Calculated properties

rev-vdW-DF2 run on reaction Ir(C2H4)2(acac)* → Ir(C2H4)2* + acac* on Ir(111) precovered with 23.0 B per nm², 1.61 nm² cell, acac: acetylacetonate (remark: this method missed its lab check on clean surfaces' barriers; the layer has a lower arrangement that the search missed; the barrier may be too high, as the path starts above the reactants' lowest state; the search may have missed a lower arrangement of the layer; the saddle is mainly another motion than the bond's breaking) finished: transition-state energy relative to the adsorbed reactant = 0.64 eV, transition-state level on the energy profile, with the gas-phase reactant as zero = -2.07 eV
optB88-vdW//rev-vdW-DF2 run on C2H6(a) → 2 CH3(a) over the Al/Ru-terminated RuAl(110) facet (remark: the same calculation in rev-vdW-DF2 missed its lab check; only an estimate, as no saddle converged) finished: transition-state energy relative to the adsorbed reactant = 2.38 eV, transition-state level on the energy profile, with the gas-phase reactant as zero = 1.98 eV
optB88-vdW//rev-vdW-DF2 run on reaction Si2Cl6* → SiCl2SiCl3* + Cl* on Ni/Si-terminated NiSi(111) precovered with 1.9 (Cp) per nm², 1.54 nm² surface supercell (remark: the same calculation in rev-vdW-DF2 missed its lab check on clean surfaces' barriers) finished: transition-state energy relative to the adsorbed reactant = 0.52 eV, transition-state level on the energy profile, with the gas-phase reactant as zero = -0.44 eV
rev-vdW-DF2 run on elementary step N2H4* → NH2NH* + H* on F-covered Ru(0001) with 11.8 preadsorbed F atoms per nm², 1.02 nm² surface supercell (remark: this method missed its lab check on clean surfaces' barriers; the barrier may be too high, as the path starts above the reactants' lowest state) finished: transition-state energy relative to the adsorbed reactant = 2.31 eV, reverse activation barrier from the separately adsorbed products = 1.27 eV, transition-state energy relative to that on the clean surface, both referenced to the gas phase = 0.09 eV
RPBE//rev-vdW-DF2 run on the reaction cyclo[C(CH3)CH2CH2CHCH]* → MeCpH* + H* on Rh(100), MeCpH: 1-methylcyclopentadiene finished: transition-state energy relative to the adsorbed reactant = 0.34 eV
RPBE//rev-vdW-DF2 run on MoO2Br2(a) → MoOBr2(a) + O(a) on the Si-terminated (110) face of Mo5Si3 (remark: it probably has a faster way to split) finished: transition-state energy relative to the adsorbed reactant = 0.40 eV, transition-state level on the energy profile, with the gas-phase reactant as zero = -0.56 eV
rev-vdW-DF2 run on reaction Mo((CH3)3CN)2(N(CH3)2)2* → Mo(CH3C(CH2)(CH3)N)((CH3)3CN)(N(CH3)2)2* + H* on Si-terminated tetragonal MoSi2(112) precovered with 4.8 Cl per nm², 1.65 nm² surface supercell (remark: this method missed its lab check on clean surfaces' barriers; the surface itself rearranges; the layer rearranges into a higher form than its reference, and a lower one may exist) finished: transition-state energy relative to the adsorbed reactant = 2.05 eV, transition-state level on the energy profile, with the gas-phase reactant as zero = 0.41 eV
RPBE//rev-vdW-DF2 run on dissociation of adsorbed SiH3CH3 into adsorbed CH3 and SiH3 on the Co/Si-terminated CoSi(100) surface bearing 4.3 PF3 per nm², 1.17 nm² surface supercell finished: transition-state energy relative to the adsorbed reactant = 1.76 eV, reverse activation barrier from the separately adsorbed products = 1.34 eV, transition-state level on the energy profile, with the gas-phase reactant as zero = 1.72 eV
RPBE//rev-vdW-DF2 run on elementary step Ti(CH3CH(CH3)OH)(NH2)* → Ti(NH2)* + CH3CH(CH3)OH* over N–Ti-terminated TiN(100) (remark: only an estimate, as no saddle converged) finished: transition-state energy relative to the adsorbed reactant = 0.61 eV
rev-vdW-DF2 run on the reaction HCOOH* → CHOH* + O* on Mo(321) precovered with 3.6 N(CH3)2 per nm², 1.11 nm² cell (remark: this method missed its lab check on clean surfaces' barriers) finished: transition-state energy relative to the adsorbed reactant = 0.47 eV, transition-state energy relative to that on the clean surface, both referenced to the gas phase = 0.35 eV
optB88-vdW//rev-vdW-DF2 run on reaction AlH3(N(CH3)3)* → AlH3* + N(CH3)3* on Al/Cu-terminated θ-CuAl2(101) (remark: the same calculation in rev-vdW-DF2 missed its lab check; a bond is so stretched that an adsorbate may be little more than its pieces; the barrier may be far too high, as the path may not begin at the reactant's lowest pose; it probably has a faster way to split) finished: transition-state energy relative to the adsorbed reactant = 0.62 eV
r2SCAN+rVV10//rev-vdW-DF2 run on the reaction Mo(NH2)(CO)4* → Mo(CO)4* + NH2* on Mo/N-terminated β-Mo2N(001) (remark: the same calculation in rev-vdW-DF2 missed its lab check; a ligand is bound by another atom than usual) finished: transition-state energy relative to the adsorbed reactant = 0.89 eV
rev-vdW-DF2 run on the reaction SiH2Cl2* → SiH2Cl* + Cl* on Si-terminated Mo3Si(110) precovered with 17.7 Mo per nm², 1.35 nm² cell (remark: this method missed its lab check on clean surfaces' barriers; an adsorbed state may be short-lived; it may split as it lands; a reactant or product has no intact minimum; further bonds break past the saddle) finished: transition-state energy relative to the adsorbed reactant = 0.03 eV
optB88-vdW//rev-vdW-DF2 run on bond scission in adsorbed C2H2 yielding CHC* + H* on the Si/Ti-terminated (131) plane of the C54 polymorph of TiSi2 (Miller indices for a < b < c) (remark: the same calculation in rev-vdW-DF2 missed its lab check) finished: transition-state energy relative to the adsorbed reactant = 1.41 eV, transition-state level on the energy profile, with the gas-phase reactant as zero = -1.44 eV
optB88-vdW//rev-vdW-DF2 run on reaction Pt(CH2CHCH2)2* → Pt(CH2CHCH2)* + CH2CHCH2* on Si-terminated PtSi(011) (axes b < a < c) precovered with 15.8 Si per nm², 1.58 nm² surface supercell (remark: the same calculation in rev-vdW-DF2 missed its lab check on clean surfaces' barriers; the surface itself rearranges; the barrier may be far too high, as the path may not begin at the reactant's lowest pose; the search may have missed a lower arrangement of the layer) finished: transition-state energy relative to the adsorbed reactant = 0.69 eV
rev-vdW-DF2 run on cyclo[CCCHCHCH]* → CHCHCHCC* on the Hf/N-terminated (100) surface of HfN (remark: this method missed its lab check; the saddle has no imaginary mode on a rigid slab; the barrier may be too low, as DFT didn't follow the whole path) finished: transition-state energy relative to the adsorbed reactant = 1.23 eV